Simulation summary

We ran r²SCAN on HSE06 geometries on C on O's site next to S on O's site in beta-Ga2O3 in C2/m (charge +1, spin 1/2, on the O site with 3 Ga at a mean 1.91 Å and the O site with 3 Ga at a mean 1.91 Å, about C1 symmetry, nucleus: S with 1 C at 1.75 Å and 2 Ga at 2.23 to 2.35 Å, part of the defect, 1.75 Å from the atom with the most spin) (remark: this charge is never the stable one) and found that its ³³S nuclear quadrupole coupling constant is -22.3 MHz and its site spin magnetisation (Voronoi-cell integration) is 0.113 electrons. We ran HSE06 on a Ba–S defect pair (Ba_Hf–S_O) in baddeleyite-type HfO2 (charge -1, spin 1/2, on the O site with 3 Hf at a mean 2.08 Å, about C1 symmetry, nucleus: S with 2 O at 2.31 to 2.54 Å, 3 Hf at 2.45 to 2.71 Å and 1 Ba at 2.97 Å, part of the defect and with the most spin) (remark: this charge is never the stable one) and found that its ³³S nuclear quadrupole coupling constant is -30.1 MHz, its EFG asymmetry parameter η is 0.11, its site spin magnetisation (Voronoi-cell integration) is 0.567 electrons, its local s-channel spin population (PAW-sphere projection) is 0.015 electrons, its PAW-sphere p spin population of the atom is 0.372 electrons and its Nd↑ − Nd↓ in the atom's PAW sphere is 0.004 electrons. When S on C's site in 4H-SiC in P63mc (4H polytype, charge +1, spin 1/2, on the hexagonal site of C, about Cs symmetry, nucleus: S with 4 Si at 2.18 to 2.31 Å, part of the defect, 2.31 Å from the atom with the most spin) is calculated with HSE06, the ³³S nuclear quadrupole coupling constant is 5.24 MHz, the EFG asymmetry parameter η is 0.29, the site spin magnetisation (Voronoi-cell integration) is 0.025 electrons, the local s-channel spin population (PAW-sphere projection) is 0.009 electrons, the PAW-sphere p spin population of the atom is 0.007 electrons and the Nd↑ − Nd↓ in the atom's PAW sphere is 0.002 electrons.